Simulation summary

Calculations on La2PtAgZn [P21/m] with DFT-r2SCAN yield a main component Vzz of the EFG tensor at Pt of 31.1 ×10²¹ V/m² and a quadrupole asymmetry parameter for platinum of 0.39. Calculations on tetragonal IrMnYGe2 [I-4m2] with DFT-r2SCAN yield a main component Vzz of the EFG tensor at Mn of 0.93 ×10²¹ V/m². Calculations on LaNbGe [I4/mmm] with DFT-r2SCAN yield a main component Vzz of the EFG tensor at La of -2.20 ×10²¹ V/m², a quadrupole asymmetry parameter for lanthanum of 0.75, a magnitude of CQ(La) of 11.0 MHz, a max. NQR freq. (La) of 2.21 MHz, a main component Vzz of the EFG tensor at Nb of -3.62 ×10²¹ V/m² and a quadrupole asymmetry parameter for niobium of 0.83. With DFT-r2SCAN, we obtain for hexagonal In2PtMg3La3 [P-62m] a main component Vzz of the EFG tensor at Pt of -26.3 ×10²¹ V/m² and a quadrupole asymmetry parameter for platinum of 0.00. Calculations on monoclinic HgAg2GeTe2Se2 [C2] with r2SCAN+rVV10 yield a main component Vzz of the EFG tensor at Hg of 21.4 ×10²¹ V/m², a quadrupole asymmetry parameter for mercury of 0.79, a magnitude of CQ(Hg) of 200 MHz and a max. NQR freq. (Hg) of 110 MHz. Calculations on tetragonal AlAu2MgCa [I-4m2] with DFT-r2SCAN yield a main component Vzz of the EFG tensor at Au of 18.0 ×10²¹ V/m², a quadrupole asymmetry parameter for gold of 0.73, a magnitude of CQ(Au) of 238 MHz and a max. NQR freq. (Au) of 129 MHz. With DFT-r2SCAN, we obtain for RbTlIrF6 [P-31c] a main component Vzz of the EFG tensor at Tl of 10.1 ×10²¹ V/m². Calculations on Ca4AuGe3 [Pmm2] with DFT-r2SCAN yield a main component Vzz of the EFG tensor at Au of 31.2 ×10²¹ V/m², a quadrupole asymmetry parameter for gold of 0.81, a magnitude of CQ(Au) of 413 MHz and a max. NQR freq. (Au) of 228 MHz. With r2SCAN+rVV10, we obtain for monoclinic IrTeI [P2_1/m] a main component Vzz of the EFG tensor at Ir of 6.11 ×10²¹ V/m², a quadrupole asymmetry parameter for iridium of 0.80, a magnitude of CQ(Ir) of 121 MHz and a max. NQR freq. (Ir) of 66.4 MHz. With r2SCAN+rVV10, we obtain for AuGaTe4 [C2/m] a main component Vzz of the EFG tensor at Au of -19.3 ×10²¹ V/m², a quadrupole asymmetry parameter for gold of 0.19, a magnitude of CQ(Au) of 255 MHz and a max. NQR freq. (Au) of 128 MHz. With DFT-r2SCAN, we obtain for hexagonal Sn3IrCo2Sc3 [P-62m] a main component Vzz of the EFG tensor at Ir of 28.4 ×10²¹ V/m², a quadrupole asymmetry parameter for iridium of 0.05, a magnitude of CQ(Ir) of 560 MHz and a max. NQR freq. (Ir) of 280 MHz. Calculations on hexagonal GaIrV4C2 [P-6m2] with DFT-r2SCAN yield a main component Vzz of the EFG tensor at Ir of -17.9 ×10²¹ V/m², a quadrupole asymmetry parameter for iridium of 0.00, a magnitude of CQ(Ir) of 353 MHz and a max. NQR freq. (Ir) of 176 MHz. With DFT-r2SCAN, we obtain for rhombohedral InAuAgBa [R3m] a main component Vzz of the EFG tensor at Au of 26.9 ×10²¹ V/m², a quadrupole asymmetry parameter for gold of 0.00, a magnitude of CQ(Au) of 356 MHz and a max. NQR freq. (Au) of 178 MHz. With DFT-r2SCAN, we obtain for Cr3IrB3 [Cmcm] a main component Vzz of the EFG tensor at Ir of 27.0 ×10²¹ V/m², a quadrupole asymmetry parameter for iridium of 0.63, a magnitude of CQ(Ir) of 532 MHz and a max. NQR freq. (Ir) of 283 MHz. With DFT-r2SCAN, we obtain for tetragonal Pd2IrRh5 [I4/mmm] a main component Vzz of the EFG tensor at Ir of -3.98 ×10²¹ V/m², a quadrupole asymmetry parameter for iridium of 0.00, a magnitude of CQ(Ir) of 78.6 MHz and a max. NQR freq. (Ir) of 39.3 MHz. Calculations on CaAuZn2 [Cmcm] with DFT-r2SCAN yield a main component Vzz of the EFG tensor at Au of -14.6 ×10²¹ V/m², a quadrupole asymmetry parameter for gold of 0.34, a magnitude of CQ(Au) of 193 MHz and a max. NQR freq. (Au) of 98.6 MHz.